Simulation summary

compound; symmetry; theory; calculated bandgap energy [eV]
Br₄EuFr₂; I4/mmm; HSE06; 2.72
Rh4Sb3As; Pm; HSE06; 0.00
RhPdPtCu; P4mm; HSE06; 0.00
C₈H₇CuF₃N₄O₄S; Cc; HSE06; 4.45
AgGe₄Pt₃Y₂; P4̄m2; r2SCAN; 0.00
distorted perovskite HfS₃Sr; -; HSE06; 2.32
Pd₃Sn; Pmmn; r2SCAN; 0.00
CCo₂SiYb₂; Immm; r2SCAN; 0.00